First-principles data

* YAl4BN6 (P3m1): PBE (remark: doubtful) mean electron mass 0.46 m_e
* trigonal WMoSe₂Te₂ (P3m1): MS2 mean electron mass 0.54 m_e
* tetragonal Lu₂ScAlO₆ (I4/m): PBE mean electron mass 0.91 m_e
* cubic ordered Al₀.₂₅In₀.₇₅N (P4̄3m): PBE mean electron mass 0.06 m_e
* orthorhombic LaNbO₄ (Cmmm), external pressure of 1.5 GPa: PBEsol mean electron mass 0.76 m_e
* monoclinic YAl₃O₆ (C2/m), -2.4% (001) biaxial strain: r2SCAN mean electron mass 0.43 m_e
* PbSc4Te7 (P-3m1): r2SCAN mean electron mass 0.78 m_e
* α-NaS, [112̄0] axis strained uniaxially by +3%: PBE mean electron mass 0.36 m_e
* orthorhombic La₃AlO₆ (Amm2): PBEsol+U (remark: doubtful) mean electron mass 0.73 m_e
* tetragonal YInF₆ (P4/mmm), -0.75% (110) biaxial strain: PBEsol mean electron mass 0.57 m_e
* ordered HfSe₁.₅S₀.₅, two-dimensional crystal, uniaxially strained by -1.6% along a shortest lattice vector: PBEsol mean electron mass 0.30 m_e
* Sn₃Se₅S, two-dimensional crystal: PBEsol mean electron mass 0.33 m_e
* rhombohedral Li₂NbBiO₆ (R3), +3% (0001) biaxial strain: PBEsol mean electron mass 0.66 m_e
* monoclinic Sc₂InGa₃N₆ (Pm), +1% (001) biaxial strain: PBEsol (remark: doubtful: the gap is so narrow that the bands may be inverted) mean electron mass 0.21 m_e
* trigonal Pb₂MgSe₂Te (P3̄m1), [0001] axis strained uniaxially by +2.4%: r2SCAN mean electron mass 0.25 m_e
* monoclinic ScGa₂N₃ (Cm): r2SCAN mean electron mass 0.23 m_e
* paraelectric LiNbO₃, external pressure of 3 GPa: LDA mean electron mass 0.58 m_e
* rhombohedral PbNb₂O₆ (R3), +1% biaxial (0001) strain at constant perpendicular cell length: PBE (remark: doubtful) mean electron mass 5.59 m_e
* monoclinic MgCd₄ZnTe₆ (Cm), +0.5% (001) biaxial strain: LDA mean electron mass 0.07 m_e
* orthorhombic ordered Sn₀.₅Si₀.₅O₂ (Cmmm), external pressure of 5 GPa: PBEsol mean electron mass 0.28 m_e
* tetragonal La₃Ti₂N₃O₄ (I4̄m2): PBEsol mean electron mass 0.43 m_e
* CdZn3O4 (Cm): r2SCAN+D3(BJ) mean electron mass 0.14 m_e
* monoclinic SnGeSi₂O₈ (C2), [100] axis strained uniaxially by +2%: PBE mean electron mass 0.61 m_e
* monoclinic ordered Zr₀.₂₅Ti₀.₇₅O₂ (Cm), -2% (100) biaxial strain: GFN1-xTB (tight binding) (remark: doubtful) mean electron mass 2.78 m_e